DFT results

## LuScTi2O7 (C2)
SevenNet-0+D3(BJ) (machine-learned potential) results
bulk modulus B0: 128 GPa

## BaHgAsH (P4/nmm), biaxially strained by -1.5% in the (001) plane
DFT-LDA results
atomic volume: 20.9 Å^3/atom

## VSe2 (vanadium diselenide) (R3m), at p = 2 GPa
MGGAC results
maximum local spin moment: 1.142 μB

## Nb5In3 (Cmmm)
HISS results
electronic density of states near the Fermi level (within about 0.2 eV): 0.430 states/eV per atom